DFT results

According to DFT-LDA, C11b Cr<sub>2</sub>Al (I4/mmm) has a lowest optical-branch frequency at the BZ center (negative for an imaginary mode) of 225.1 cm⁻¹.
According to HSE06 hybrid DFT, CaIr2SiGe (I4mm) (+1% biaxial strain in the (100) plane) has a lowest optical-branch frequency at the BZ center (negative for an imaginary mode) of 124.6 cm⁻¹.
According to r2SCAN meta-GGA, Pd<sub>2</sub>In<sub>3</sub> (P-3m1) (biaxial ε<sub>∥</sub> = -0.8%, (0001) plane) has a lowest optical-branch frequency at the BZ center (negative for an imaginary mode) of 92.44 cm⁻¹.
At the PET-OMat-S (machine-learned potential) level, NbAgNi4 (F-43m) shows a lowest optical-branch frequency at the BZ center (negative for an imaginary mode) of 97.29 cm⁻¹.
According to DFT (PBEsol), Al3PAs2 (I-4m2) has a lowest optical-branch frequency at the BZ center (negative for an imaginary mode) of 88.24 cm⁻¹, a one-third of the trace of the high-frequency dielectric tensor of 9.148, a direction-averaged lattice contribution to the thermal conductivity at 300 K of 43.57 W/m-K, a κ<sub>L</sub> perpendicular to c at 300 K of 47.99 W/m-K, a κ<sub>l</sub>,avg (300 K, no isotope scattering) of 43.57 W/m-K and a n<sub>avg</sub> (long-wavelength limit, mean over directions) of 3.025.
At the r2SCAN meta-GGA level, NiAuIn<sub>2</sub> (R3m) shows a lowest optical-branch frequency at the BZ center (negative for an imaginary mode) of 52.09 cm⁻¹.
According to r2SCAN meta-GGA, PtAu<sub>3</sub> (C2/m) has a lowest optical-branch frequency at the BZ center (negative for an imaginary mode) of 61.67 cm⁻¹.
At the BLYP level, C40 chromium disilicide (P6<sub>2</sub>22) shows a lowest optical-branch frequency at the BZ center (negative for an imaginary mode) of 201.3 cm⁻¹.
According to r²SCAN+D3(BJ), V<sub>3</sub>S<sub>2</sub> (I4/mmm) (external pressure of 1.5 GPa) has a lowest optical-branch frequency at the BZ center (negative for an imaginary mode) of 91.46 cm⁻¹.
At the PET-OMat-S (machine-learned potential) level, ordered AlP<sub>0.875</sub>As<sub>0.125</sub> (P3m1) shows a lowest optical-branch frequency at the BZ center (negative for an imaginary mode) of 45.62 cm⁻¹, a direction-averaged lattice contribution to the thermal conductivity at 300 K of 43.59 W/m-K, a κ<sub>L</sub> perpendicular to c at 300 K of 53.09 W/m-K, a c-axis component of the lattice thermal conductivity tensor at 300 K of 24.59 W/m-K and a κ<sub>l</sub>,avg (300 K, no isotope scattering) of 43.59 W/m-K.
At the PET-MAD-S 1.6 (machine-learned potential) level, IrPTe (P2<sub>1</sub>3) shows a lowest optical-branch frequency at the BZ center (negative for an imaginary mode) of 107.8 cm⁻¹, a direction-averaged lattice contribution to the thermal conductivity at 300 K of 35.28 W/m-K and a κ<sub>l</sub>,avg (300 K, no isotope scattering) of 37.43 W/m-K.
According to HSE03, MgNiCuSn (F-43m) has a lowest optical-branch frequency at the BZ center (negative for an imaginary mode) of 101.1 cm⁻¹.